- Ta5W4 (space group #139): r²SCAN (remark: metallic, and in good metals electrons carry most of the heat) bulk-to-shear modulus ratio 3.35, longitudinal sound velocity 4.39 km/s, transverse acoustic velocity 2.03 km/s, Debye sound velocity vD 2.28 km/s, Debye temperature 264 K, κL,min 0.71 W/(m K)
- Ca2Mg2Zn (space group #36): r²SCAN (remark: metallic, and in good metals electrons carry most of the heat) bulk-to-shear modulus ratio 2.17, longitudinal sound velocity 4.52 km/s, transverse acoustic velocity 2.41 km/s, Debye sound velocity vD 2.70 km/s, Debye temperature 268 K, κL,min 0.58 W/(m K)
- Sr2Ag5Ga3 (space group #115): r²SCAN (remark: metallic, and in good metals electrons carry most of the heat) bulk-to-shear modulus ratio 2.84, longitudinal sound velocity 3.59 km/s, transverse acoustic velocity 1.76 km/s, Debye sound velocity vD 1.97 km/s, Debye temperature 209 K, κL,min 0.50 W/(m K)
- C14H16AuS6 (space group #2): r²SCAN+rVV10 (remark: metallic, and in good metals electrons carry most of the heat) bulk-to-shear modulus ratio 1.93, longitudinal sound velocity 3.27 km/s, transverse acoustic velocity 1.81 km/s, Debye sound velocity vD 2.01 km/s, Debye temperature 268 K, κL,min 0.76 W/(m K)
- HoCoSi2 (space group #63): r²SCAN (remark: metallic, and in good metals electrons carry most of the heat) bulk-to-shear modulus ratio 2.08, longitudinal sound velocity 5.53 km/s, transverse acoustic velocity 2.99 km/s, Debye sound velocity vD 3.34 km/s, Debye temperature 395 K, κL,min 1.0 W/(m K)
- W3MnB4 (space group #25): r²SCAN (remark: metallic, and in good metals electrons carry most of the heat) bulk-to-shear modulus ratio 1.53, longitudinal sound velocity 6.62 km/s, transverse acoustic velocity 3.91 km/s, Debye sound velocity vD 4.34 km/s, Debye temperature 600 K, κL,min 1.7 W/(m K)
- Ca3Au4Ga7 (space group #12): r²SCAN (remark: metallic, and in good metals electrons carry most of the heat) bulk-to-shear modulus ratio 2.69, longitudinal sound velocity 3.69 km/s, transverse acoustic velocity 1.84 km/s, Debye sound velocity vD 2.06 km/s, Debye temperature 228 K, κL,min 0.56 W/(m K)
- Ba4Al3Si5 (space group #187): r²SCAN (remark: metallic, and in good metals electrons carry most of the heat) bulk-to-shear modulus ratio 1.36, longitudinal sound velocity 5.09 km/s, transverse acoustic velocity 3.10 km/s, Debye sound velocity vD 3.42 km/s, Debye temperature 339 K, κL,min 0.69 W/(m K)
- BaCl2 (space group P-62m): r²SCAN+rVV10 bulk-to-shear modulus ratio 2.29, longitudinal sound velocity 3.95 km/s, transverse acoustic velocity 2.08 km/s, Debye sound velocity vD 2.32 km/s, Debye temperature 226 K, κL,min 0.48 W/(m K)
- CeB2C (space group #166): r²SCAN (remark: metallic, and in good metals electrons carry most of the heat) bulk-to-shear modulus ratio 1.25, longitudinal sound velocity 7.30 km/s, transverse acoustic velocity 4.54 km/s, Debye sound velocity vD 5.00 km/s, Debye temperature 652 K, κL,min 1.7 W/(m K)
- BaCuCrF7 (space group #9): r²SCAN+U bulk-to-shear modulus ratio 2.42, longitudinal sound velocity 4.66 km/s, transverse acoustic velocity 2.40 km/s, Debye sound velocity vD 2.69 km/s, Debye temperature 341 K, κL,min 0.95 W/(m K)
- Sc8Ni2Rh (space group #12): r²SCAN (remark: metallic, and in good metals electrons carry most of the heat) bulk-to-shear modulus ratio 2.66, longitudinal sound velocity 5.29 km/s, transverse acoustic velocity 2.65 km/s, Debye sound velocity vD 2.97 km/s, Debye temperature 327 K, κL,min 0.81 W/(m K)